Calculated properties

scalar-relativistic CCSD(T) predicts that an isolated pair of neutral Ar and Ti atoms (lowest electronic state found, relative to the separate atoms) (remark: not checked against measurements) has an interaction energy (2 Å apart) of 2.220 eV, an interaction energy (2.2 Å apart) of 1.190 eV, an interaction energy (2.4 Å apart) of 0.724 eV, an interaction energy (2.6 Å apart) of 0.483 eV, an interaction energy (2.8 Å apart) of 0.331 eV and an interaction energy (3 Å apart) of 0.222 eV. scalar-relativistic PBE0 gives an isolated system of one neutral hafnium atom and one neutral tungsten atom (lowest electronic state found, relative to the separated-atom limit) (remark: not checked against measurements; lacks spin-orbit coupling, which matters here) an interaction energy (1.1 Å apart) of 152.7 eV, an interaction energy (1.2 Å apart) of 91.71 eV, an interaction energy (1.3 Å apart) of 54.64 eV, an interaction energy (1.4 Å apart) of 31.88 eV, an interaction energy (1.5 Å apart) of 18.00 eV and an interaction energy (1.6 Å apart) of 9.596 eV. scalar-relativistic LDA gives an isolated system of one neutral germanium atom and one neutral technetium atom (lowest electronic state found, relative to the separated-atom limit) (remark: not checked against measurements) an interaction energy (0.3 Å apart) of 8652.3 eV, an interaction energy (0.35 Å apart) of 5801.2 eV, an interaction energy (0.4 Å apart) of 4015.9 eV, an interaction energy (0.45 Å apart) of 2893.0 eV, an interaction energy (0.5 Å apart) of 2113.4 eV and an interaction energy (0.6 Å apart) of 1105.9 eV. scalar-relativistic r²SCAN predicts that an isolated system of one neutral argon atom and one neutral thallium atom (lowest electronic state found, relative to the separated-atom limit) (remark: not checked against measurements; lacks spin-orbit coupling, which matters here) has an interaction energy (2.8 Å apart) of 0.206 eV, an interaction energy (3 Å apart) of 0.065 eV and an interaction energy (3.25 Å apart) of -0.006 eV.